Computed values

Q: What does r2SCAN+rVV10 shifted to the HSE06 gap give for C12H15NO6 [P21, monoclinic]?
A: The photon energy hν at the 1 per micron onset of direct absorption is 4.26 eV, the theoretical absorption onset relative to the band gap is 0.05 eV, the photon energy hν at the 10 per micron onset of direct absorption is 5.21 eV, the direct optical absorption coefficient α at λ = 589 nm is 0.00 per μm and the theoretical maximum power conversion efficiency of a 0.5 μm thick solar cell from direct absorption is 0.0 %.

Q: What does r2SCAN+rVV10 shifted to the HSE06 gap give for C13H7Cl2FO2 [P21, monoclinic]?
A: The photon energy hν at the 1 per micron onset of direct absorption is 3.68 eV, the theoretical absorption onset relative to the band gap is 0.00 eV, the photon energy hν at the 10 per micron onset of direct absorption is 4.23 eV, the direct optical absorption coefficient α at λ = 589 nm is 0.00 per μm and the theoretical maximum power conversion efficiency of a 0.5 μm thick solar cell from direct absorption is 0.6 %.

Task: estimate the r2SCAN shifted to the HSE06 gap result for RbZnRhF6 [Imma, orthorhombic].
Answer: photon energy hν at the 1 per micron onset of direct absorption 3.91 eV, theoretical absorption onset relative to the band gap 0.24 eV, photon energy hν at the 10 per micron onset of direct absorption 4.28 eV, direct optical absorption coefficient α at λ = 589 nm 0.00 per μm and theoretical maximum power conversion efficiency of a 0.5 μm thick solar cell from direct absorption 0.1 %

Q: What does r2SCAN+rVV10 shifted to the HSE06 gap give for Rb2KLaCl6 [P21/c]?
A: The photon energy hν at the 1 per micron onset of direct absorption is 6.94 eV, the theoretical absorption onset relative to the band gap is 0.07 eV, the photon energy hν at the 10 per micron onset of direct absorption is 7.00 eV, the direct optical absorption coefficient α at λ = 589 nm is 0.00 per μm and the theoretical maximum power conversion efficiency of a 0.5 μm thick solar cell from direct absorption is 0.0 %.

Task: estimate the r2SCAN shifted to the HSE06 gap result for BaNb2Xe5F22 [Fmmm].
Answer: photon energy hν at the 1 per micron onset of direct absorption 5.57 eV, theoretical absorption onset relative to the band gap 0.86 eV, photon energy hν at the 10 per micron onset of direct absorption 6.57 eV, direct optical absorption coefficient α at λ = 589 nm 0.00 per μm and theoretical maximum power conversion efficiency of a 0.5 μm thick solar cell from direct absorption 0.0 %

Q: What does r2SCAN+rVV10 shifted to the HSE06 gap give for TlNpSnBr6 [P-31c]?
A: The photon energy hν at the 1 per micron onset of direct absorption is 4.13 eV, the theoretical absorption onset relative to the band gap is 0.79 eV, the photon energy hν at the 10 per micron onset of direct absorption is 4.48 eV, the direct optical absorption coefficient α at λ = 589 nm is 0.00 per μm and the theoretical maximum power conversion efficiency of a 0.5 μm thick solar cell from direct absorption is 0.4 %.

Q: What does r2SCAN shifted to the HSE06 gap give for Ca3ZnO4 [Cmmm, orthorhombic]?
A: The photon energy hν at the 1 per micron onset of direct absorption is 4.74 eV, the theoretical absorption onset relative to the band gap is 0.07 eV, the photon energy hν at the 10 per micron onset of direct absorption is 5.58 eV, the direct optical absorption coefficient α at λ = 589 nm is 0.00 per μm and the theoretical maximum power conversion efficiency of a 0.5 μm thick solar cell from direct absorption is 0.0 %.

Q: What does r2SCAN shifted to the HSE06 gap give for CsRb2CdH5 [I4/mcm, tetragonal]?
A: The photon energy hν at the 1 per micron onset of direct absorption is 3.93 eV, the theoretical absorption onset relative to the band gap is 0.14 eV, the photon energy hν at the 10 per micron onset of direct absorption is 5.01 eV, the direct optical absorption coefficient α at λ = 589 nm is 0.00 per μm and the theoretical maximum power conversion efficiency of a 0.5 μm thick solar cell from direct absorption is 0.1 %.